Simulation summary

compound	symmetry	case	functional	remark	result
Sr5CuIn2	Ima2	(100) surface	DFT (r2SCAN)	on (100), N next to Sr, H to In and Sr	r2SCAN activation energy for dissociation of adsorbed NH₃ 0.70 eV; energy of the NH₃ dissociation transition state with the r2SCAN functional -0.04 eV; r2SCAN dissociative adsorption energy of NH₃ (adjacent fragments) -1.43 eV
Sc₄As₃Se (010) surface	Cmmm	-	DFT (r2SCAN)	on the ScAs side of (010), N next to Sc, H to As and Sc	r2SCAN activation energy for dissociation of adsorbed NH₃ 1.69 eV; r2SCAN activation energy for NH₃ dissociation from the gas phase 0.64 eV; energy of the NH₃ dissociation transition state with the r2SCAN functional 0.64 eV
SrY₉Ga₂S₈ (010) surface	P2/m	-	DFT (r2SCAN)	on the Sr2Y3GaS4 side of (010), N next to Y, H to Ga and Y	r2SCAN activation energy for dissociation of adsorbed NH₃ 0.78 eV; energy of the NH₃ dissociation transition state with the r2SCAN functional -0.1 eV
Fe3Al3Si2	P-1	(10-1) surface	DFT (r2SCAN)	on (10−1), N next to Al, H to Fe	r2SCAN activation energy for dissociation of adsorbed NH₃ 1.03 eV; energy of the NH₃ dissociation transition state with the r2SCAN functional -0.29 eV
Y₅GaTe₄ (001) surface	I4/m	-	DFT (r2SCAN)	on (001), N next to Y, H to Ga and Y	r2SCAN activation energy for dissociation of adsorbed NH₃ 1.01 eV; r2SCAN dissociative adsorption energy of NH₃ (adjacent fragments) -1.02 eV; energy of the NH₃ dissociation transition state with the r2SCAN functional -0.05 eV
SrThCu₂Ge₂N₂ (111) surface	P4mm	-	DFT (r2SCAN)	on the second side of (111), nearest to N and Th	r2SCAN activation energy for dissociation of adsorbed NH₃ 0.79 eV; energy of the NH₃ dissociation transition state with the r2SCAN functional -0.24 eV; r2SCAN dissociative adsorption energy of NH₃ (adjacent fragments) -0.51 eV
YCr₄C₄ (100) surface	I4/m	-	DFT (r2SCAN)	on (100), N next to Y, H to C and Y	r2SCAN activation energy for dissociation of adsorbed NH₃ 0.57 eV; energy of the NH₃ dissociation transition state with the r2SCAN functional -0.54 eV
Ba₄GeO₃ (101) surface	P2₁/m	-	DFT (r2SCAN)	on (101), nearest to O	r2SCAN activation energy for dissociation of adsorbed NH₃ 0.20 eV; energy of the NH₃ dissociation transition state with the r2SCAN functional -0.36 eV; r2SCAN dissociative adsorption energy of NH₃ (adjacent fragments) -0.59 eV
Li₃Mg₂₂ZrGe₁₃ (0001) surface	R3	-	DFT (r2SCAN)	on the Mg12Zr side of (0001), N next to Zr, H to Ge and Zr	r2SCAN activation energy for dissociation of adsorbed NH₃ 0.90 eV; energy of the NH₃ dissociation transition state with the r2SCAN functional -0.64 eV; r2SCAN dissociative adsorption energy of NH₃ (adjacent fragments) -1.28 eV
ZnGa₂SiAs₄ (102) surface	I4̄2m	-	DFT (r2SCAN)	on (102), N next to Si, H to As	r2SCAN activation energy for dissociation of adsorbed NH₃ 0.86 eV; energy of the NH₃ dissociation transition state with the r2SCAN functional -0.68 eV; r2SCAN dissociative adsorption energy of NH₃ (adjacent fragments) -1.32 eV
Sr₃Zn₂Sn₂ (001) surface	Immm	-	DFT (r2SCAN)	on (001), N next to Sr, H to Sn and Sr	r2SCAN activation energy for dissociation of adsorbed NH₃ 0.97 eV; r2SCAN activation energy for NH₃ dissociation from the gas phase 0.31 eV; energy of the NH₃ dissociation transition state with the r2SCAN functional 0.31 eV
Ba₅Ge₃O (100) surface	P4/ncc	-	DFT (r2SCAN)	on (100), N next to Ba, H to Ba and Ge	r2SCAN activation energy for dissociation of adsorbed NH₃ 0.66 eV; energy of the NH₃ dissociation transition state with the r2SCAN functional -0.04 eV
Ba₆ZnSnO₂ (010) surface	Pmma	-	DFT (r2SCAN)	on the Ba side of (010), N next to Ba, H to Ba and O	r2SCAN activation energy for dissociation of adsorbed NH₃ 0.35 eV; energy of the NH₃ dissociation transition state with the r2SCAN functional -0.23 eV
YNi₄Ge (010) surface	Cmmm	-	DFT (r2SCAN)	on the Ni side of (010), next to Ni	r2SCAN activation energy for dissociation of adsorbed NH₃ 0.83 eV; energy of the NH₃ dissociation transition state with the r2SCAN functional -0.08 eV; r2SCAN dissociative adsorption energy of NH₃ (adjacent fragments) -1.13 eV
CaCoSi2	R-3m	(0001) surface	DFT (r2SCAN)	on the Si side of (0001), N next to Si, H to Co	r2SCAN activation energy for dissociation of adsorbed NH₃ 0.79 eV; r2SCAN activation energy for NH₃ dissociation from the gas phase 0.01 eV; r2SCAN dissociative adsorption energy of NH₃ (adjacent fragments) -0.84 eV; energy of the NH₃ dissociation transition state with the r2SCAN functional 0.01 eV
Sc₂NSe (101̄4) surface	R3̄m	-	DFT (r2SCAN)	on (10−14), N next to Sc, H to N and Sc	r2SCAN activation energy for dissociation of adsorbed NH₃ 0.73 eV; energy of the NH₃ dissociation transition state with the r2SCAN functional -0.22 eV
HoNi₄In (010) surface	Cmmm	-	DFT (r2SCAN)	on the Ni side of (010), next to Ni	r2SCAN activation energy for dissociation of adsorbed NH₃ 0.89 eV; r2SCAN activation energy for NH₃ dissociation from the gas phase 0.14 eV; r2SCAN dissociative adsorption energy of NH₃ (adjacent fragments) -0.99 eV; energy of the NH₃ dissociation transition state with the r2SCAN functional 0.14 eV